DFT results

Within rev-vdW-DF2, AlI₄* on Al-terminated Al₃Ti(110) (remark: a pose with a barely broken bond is lower; some starts fell apart, so it may be short-lived) is found to have a net atoms-in-molecules (AIM) charge of the adsorbate of -0.75 e, an adsorbate-induced work function change, one adsorbate per 1.4 nm² of 0.62 eV and an upper end of the adsorbate's harmonic vibrational spectrum of 374 cm⁻¹.